First-principles data

Formula & Symmetry & Case & Theory & Work function [eV] \\
\hline
trigonal AlCo$_2$Si$_2$ (10$\bar{1}$0) & P$\bar{3}$m1, trigonal & terminated by Al over CoSi & r2SCAN & 3.92 \\